Calculated properties

We ran transition-state theory on HSE06-D3(BJ)//r2SCAN+rVV10 on the reaction O-H* + InMe3 → O-InMe2* + CH4 (first ligand exchange) on α-quartz SiO2(0001) (9.7 geminal silanols nm⁻²) (1.44 nm² cell) (remark: r2SCAN+rVV10 missed its lab check on barriers) and found that its log10(k/s⁻¹) from the adsorbed state at 300 °C is 8.0 and its log10(k/s⁻¹) from the adsorbed state at 400 °C is 8.6.